DFT results

A germanium substitutional on calcium in fluorite CaF2 was studied in r2SCAN with HSE06 band edges (remark: a charge may not be stable; such peaks were too low in GaN), where its emission peak energy for radiative hole capture in charge state -1 equals 5.45 eV.
A tungsten substitutional on aluminum in B3 AlP was studied in r2SCAN with HSE06 band edges (remark: such peaks were too low in GaN), where its emission peak energy for radiative hole capture in charge state 0 equals 1.57 eV.
Within r2SCAN with HSE06 band edges, Cu on Al's site in MgAl2O4 spinel (space group Fd-3m) (remark: such peaks were too low in GaN; this method missed its lab check on levels) is found to have a PL band maximum ħω_max for radiative capture of a CBM electron in charge state 0 of 2.56 eV.
Within r2SCAN with HSE06 band edges, Be on Zr's site in ZrO2 (space group P42/nmc) (remark: such peaks were too low in GaN) is found to have a PL band maximum ħω_max for radiative capture of a CBM electron in charge state +4 of 3.57 eV.
Within r2SCAN with HSE06 band edges, a copper interstitial defect in quartz (SiO2) (space group P3_221, #154) (remark: a lower state may be missing; such peaks were too low in GaN) is found to have an emission peak energy for radiative hole capture in charge state -1 of 4.49 eV.
P on O's site in monoclinic HfO2 (space group P21/c) (on the 4e site with 3 Hf + 1 O neighbours at a mean 2.19 Å) was studied in r2SCAN with HSE06 band edges (remark: such peaks were too low in GaN; this method missed its lab check on levels), where its emission peak energy for radiative hole capture in charge state -1 equals 2.26 eV.
Within r2SCAN with HSE06 band edges + a polaron self-interaction correction, a sodium substitutional on yttrium in bixbyite Y2O3 (on the 8a site with 6 O neighbours at a mean 2.28 Å) (remark: such peaks were too low in GaN) is found to have a PL band maximum ħω_max for radiative capture of a CBM electron in charge state -1 of 3.01 eV.
Within r2SCAN with HSE06 band edges, a boron interstitial defect in Si2CN4 (space group Aea2, #41) (remark: a lower state may be missing; such peaks were too low in GaN) is found to have a PL band maximum ħω_max for radiative capture of a CBM electron in charge state +1 of 1.53 eV.
Within r2SCAN with HSE06 band edges, a cobalt interstitial defect in B4C (space group Cm, #8) (remark: a lower state may be missing; such peaks were too low in GaN) is found to have a PL band maximum ħω_max for radiative capture of a CBM electron in charge state +1 of 1.89 eV.
A tungsten interstitial defect in ferroelectric NbLiO3 (space group R3c, #161) was studied in r2SCAN with HSE06 band edges (remark: a lower state may be missing; an unsure finite-size correction; the guest may have taken a host atom's site; such peaks were too low in GaN), where its emission peak energy for radiative hole capture in charge state +5 equals 2.13 eV.
Within r2SCAN with HSE06 band edges, a substitutional sulfur dopant in diamond (C) (remark: an unsure finite-size correction; such peaks were too low in GaN) is found to have a PL band maximum ħω_max for radiative capture of a CBM electron in charge state +2 of 2.39 eV.
A gallium substitutional on molybdenum in molybdenite (MoS2) (space group P6_3/mmc, #194) was studied in r2SCAN+rVV10 with HSE06 band edges (remark: such peaks were too low in GaN; this method missed its lab check on levels), where its PL band maximum ħω_max for radiative capture of a CBM electron in charge state 0 equals 0.95 eV.
Within r2SCAN with HSE06 band edges, an iridium substitutional on tantalum in B-Ta2O5 (remark: such peaks were too low in GaN) is found to have a PL band maximum ħω_max for radiative capture of a CBM electron in charge state 0 of 1.65 eV.
Within r2SCAN with HSE06 band edges, a nickel interstitial defect in Al3YN4 (space group Cm, #8) (an ordered alloy) (remark: a lower state may be missing; such peaks were too low in GaN) is found to have an emission peak energy for radiative hole capture in charge state 0 of 1.29 eV.
A lithium substitutional on indium in GaInZnO4 (space group R3m, #160) was studied in r2SCAN with HSE06 band edges + a polaron self-interaction correction (remark: such peaks were too low in GaN), where its PL band maximum ħω_max for radiative capture of a CBM electron in charge state -1 equals 0.76 eV.
A titanium substitutional on silicon in α-Si3N4 (on the 6c site with 4 N neighbours at a mean 1.74 Å) was studied in r2SCAN with HSE06 band edges (remark: may be too deep; such peaks were too low in GaN; this method missed its lab check on levels), where its emission peak energy for radiative hole capture in charge state -1 equals 3.45 eV.
A germanium substitutional on magnesium in rock salt MgO was studied in r2SCAN with HSE06 band edges (remark: such peaks were too low in GaN), where its emission peak energy for radiative hole capture in charge state 0 equals 2.32 eV.
Within r2SCAN with HSE06 band edges, a carbon substitutional on gallium in Al7GaN8 (space group Cm, #8) (an ordered alloy) (remark: a charge may not be stable; such peaks were too low in GaN; this method missed its lab check on levels) is found to have an emission peak energy for radiative hole capture in charge state 0 of 2.41 eV.
B on Zr's site in HfZrO4 (space group P21) (an ordered alloy) was studied in r2SCAN with HSE06 band edges + a polaron self-interaction correction (remark: such peaks were too low in GaN; this method missed its lab check on levels), where its PL band maximum ħω_max for radiative capture of a CBM electron in charge state 0 equals 3.38 eV.
Within r2SCAN with HSE06 band edges, a copper substitutional on titanium in anatase TiO2 (space group I4_1/amd, #141) (remark: such peaks were too low in GaN; this method missed its lab check on levels) is found to have an emission peak energy for radiative hole capture in charge state -2 of 1.12 eV.
Co on Ge's site in zinc-blende GeSi (space group F-43m) was studied in r2SCAN with HSE06 band edges (remark: such peaks were too low in GaN; this method missed its lab check on levels), where its emission peak energy for radiative hole capture in charge state -1 equals 0.38 eV.
A chromium interstitial defect in 4H-SiC was studied in r2SCAN with HSE06 band edges (remark: a lower state may be missing; such peaks were too low in GaN), where its PL band maximum ħω_max for radiative capture of a CBM electron in charge state +2 equals 1.64 eV.
A substitutional sodium dopant in Si-I was studied in r2SCAN with HSE06 band edges (remark: such peaks were too low in GaN), where its PL band maximum ħω_max for radiative capture of a CBM electron in charge state +1 equals 0.60 eV.
Within r2SCAN with HSE06 band edges, Ru on Al's site in α-Al2O3 (space group R-3c) (remark: such peaks were too low in GaN) is found to have an emission peak energy for radiative hole capture in charge state -1 of 3.38 eV.
A molybdenum substitutional on barium in tetragonal TiBaO3 (space group P4mm, #99) was studied in r2SCAN with HSE06 band edges (remark: the perfect host is probably unstable at 0 K; a charge may not be stable; such peaks were too low in GaN), where its emission peak energy for radiative hole capture in charge state +3 equals 1.13 eV.
Within r2SCAN with HSE06 band edges, interstitial N in wurtzite ZnO (space group P63mc) (remark: a lower state may be missing; such peaks were too low in GaN) is found to have an emission peak energy for radiative hole capture in charge state 0 of 1.13 eV.
A silicon interstitial defect in B3 AlAs was studied in r2SCAN with HSE06 band edges (remark: a lower state may be missing; a charge may not be stable; such peaks were too low in GaN), where its emission peak energy for radiative hole capture in charge state +1 equals 0.89 eV.
A tantalum interstitial defect in cubic BP was studied in r2SCAN with HSE06 band edges (remark: a lower state may be missing; such peaks were too low in GaN), where its emission peak energy for radiative hole capture in charge state 0 equals 1.14 eV.
Interstitial W in zinc-blende InP (space group F-43m) was studied in r2SCAN+rVV10 with HSE06 band edges (remark: a lower state may be missing; such peaks were too low in GaN), where its emission peak energy for radiative hole capture in charge state +1 equals 0.40 eV.
A tantalum interstitial defect in α-Ga2O3 was studied in r2SCAN with HSE06 band edges (remark: a lower state may be missing; an unsure finite-size correction; such peaks were too low in GaN), where its emission peak energy for radiative hole capture in charge state +3 equals 2.02 eV.
An antimony substitutional on aluminum in wurtzite AlN was studied in r2SCAN with HSE06 band edges (remark: an unsure finite-size correction; a charge may not be stable; such peaks were too low in GaN), where its emission peak energy for radiative hole capture in charge state +1 equals 2.27 eV.
Within r2SCAN with HSE06 band edges, interstitial As in YAG (Y3Al5O12) (space group Ia-3d) (remark: a lower state may be missing; an unsure finite-size correction; such peaks were too low in GaN) is found to have a PL band maximum ħω_max for radiative capture of a CBM electron in charge state +5 of 1.86 eV.